Computed values

MS2 gives LaB4C4 (space group P-6m2) a density of states N(E) averaged over approximately EF ± 0.4 eV of 0.335 states/eV per atom.